rock-salt lead selenide in Fm-3m, O_i
functional: DD-RSH-CAM
nearest-neighbour O–Se distance, charge state 0: 1.77 angstrom
nearest-neighbour O–Pb distance, charge state -2: 2.29 angstrom